First-principles data

Co6TiZr2Sc3 in #65, (001) plane strained biaxially by -1.2%; r²SCAN (remark: doubtful); net magnetic moment μ: 0.29 μB per atom
AlCrS3 in #36, at the lattice parameters of CrAlSe3; r2SCAN+rVV10 (remark: without LO-TO splitting); ω_max(Γ): 450 cm⁻¹
AgIrCu2 in #123; GGA-PBEsol (remark: without LO-TO splitting); ω_max(Γ): 247 cm⁻¹
Mo5Sc in #12, +1.5% biaxial strain in (001), no Poisson relaxation; r²SCAN; density of electronic states g(E) within roughly 0.2 eV on either side of the Fermi level: 0.670 states/eV per atom; strain energy Es: 10.95 meV per atom; mean in-plane stress (negative in compression): 6.910 GPa